Calculated properties

Crystal & System & Theory & Remark & Result \\
\hline
gaseous InMe2(NCO)⁻ & doublet, anion of: (isocyanato)dimethylindium & ωB97X-D3(BJ) & - & Hirshfeld charge of the indium atom 0.24 e; Hirshfeld partial charge on each Me ligand -0.32 e; Hirshfeld charge on the isocyanato ligand -0.61 e; unpaired spin population on indium from Hirshfeld analysis 0.72; Hirshfeld spin population ρ_spin of each coordinated methyl group 0.11; Hirshfeld spin population on the isocyanato ligand 0.06 \\
Mo(110)–amorphous SiO₂–Mo(110) junction with O added at an areal density of 1.8 nm⁻² & O atom (bonded to 2 Si at 1.62 to 1.63 Å with an angle of 126°; 4.2 Å into the amorphous SiO2 from the electrode's outer plane) in a stack & DFT (r2SCAN) & one small model of the interface; the stack has a lower, rebuilt form & Bader atomic charge Q_B(O) in the electronic ground state -1.68 e; change in the atom's electron count on creating its core hole, for bands within about 1 eV of the Fermi level 0.00 \\
alpha-GaN & Be substitutional on Ga, q = -1 & hybrid DFT (HSE06) & - & nearest-neighbor Be–N distance 1.83 angstrom; spring constant for stretching between beryllium and the closest nitrogen atom 1.4 eV/Å²; interatomic distance r between Be and its 2nd–4th closest N atoms 1.84 angstrom; k_stretch(Be–N) for the 2nd–4th closest N atoms to Be 1.1 eV/Å² \\
the aqueous cleavage of the Si-Si bond of Si(SiH3)2F-SiH3 (a cluster model of silicon) by F⁻ & 3 further explicit waters, etchant at 1 mol/L, associative path & ωB97M-V/SMD//B3LYP-D4 & this method missed its lab check & overall free-energy barrier ΔG‡ (25 °C, largest climb from the reactants or any earlier minimum) 71.6 kJ/mol; base-10 logarithm of the per-bond Eyring rate in s⁻¹ at 25 °C and an etchant concentration of 1 mol L⁻¹ 0.2; log k_2 (Eyring, per bond, k_2 in M⁻¹ s⁻¹, 25 °C, infinite dilution) 0.2 \\
non-crystalline SiO₂ with 4.1 surface OH groups per square nanometer & tris(cyclopentadienyl)lanthanum adsorbed, lateral cell area: 1.45 nm² & r2SCAN+rVV10 & not checked against measurements; one patch of a glass that a learned potential made; the slab has a lower form & molecular adsorption energy (negative if bound) -1.51 eV \\
reaction H₂SO₄ + Hf(OH)₃(OHf(OH)₃) → S(O)₂(OH)(OHf(OH)₃) + Hf(OH)₄ in water & pure water as a continuum only, non-dissociated solutes at 1 mol/L & r2SCAN-D4/SMD//B3LYP-D4 & checked against only a few measurements & Gibbs free energy change for the reaction at 25 °C -25.9 kJ/mol \\
half-Heusler BiNiMg & - & RPBE + Boltzmann transport & the same calculation in r2SCAN missed its lab check & electron mean free path λ at 295 K, from the ρλ product and the phonon-limited resistivity 10.9 nm; current-weighted mean electron scattering length λ_mfp at 295 K 11.4 nm \\
bare Co(0001) surface & ordered monolayer of the thiol C8H18S (R-SH → RS* + ½ H2, R = octyl), 1-molecule cell, 3.81 molecules/nm² & BEEF-vdW on rev-vdW-DF2 geometries & not checked against measurements & monolayer formation energy per molecule from the uncoated substrate and the vapor (negative values favorable) -1.73 eV; work function of the bare surface 5.14 eV \\